| formula | case | theory | remark | log₁₀ of the net reaction rate per surface site (s⁻¹) at 150 °C, side reactions ignored | log₁₀ of the net reaction rate per surface site (s⁻¹) at 250 °C, side reactions ignored | log₁₀ of the net reaction rate per surface site (s⁻¹) at 350 °C, side reactions ignored | log₁₀ of the net reaction rate per surface site (s⁻¹) at 450 °C, side reactions ignored |
|---|---|---|---|---|---|---|---|
| Cu2O(100) with 5.6 bridging OH per nm² (a model of copper's native oxide) | reaction O-H* + MoCl5 → O-MoCl4* + HCl, 1.43 nm² cell, gas at 10 Pa | transition-state theory on r²SCAN+rVV10 | this method missed its lab check on sticking probabilities; a lower path may exist; an electron probably moves on adsorption; includes a rearrangement of the surface | 4.2 | 4.1 | 4.1 | 4.1 |